Computed values

According to r²SCAN, RhPd2AgIn4 in R-3m, #166 has an interband ε2 at 0.5 eV of 30, an interband ε2 at 0.75 eV of 21, an interband ε2 at 1 eV of 18, an interband ε2 at 1.25 eV of 17, an interband ε2 at 1.5 eV of 12 and an interband ε2 at 2 eV of 11.
At the r²SCAN level, Ca4ZnAl3 in Pmm2, #25 shows an interband ε2 at 0.5 eV of 34, an interband ε2 at 0.75 eV of 30, an interband ε2 at 1 eV of 30, an interband ε2 at 1.25 eV of 29, an interband ε2 at 1.5 eV of 23 and an interband ε2 at 2 eV of 12.